Computed values

We ran SCAN+rVV10 on ordered Cs1.25Rb0.75Te [Pm] and found that its Cs2Te–Rb2Te mixing energy (Pnma endmembers as reference) is 0.245 meV/atom.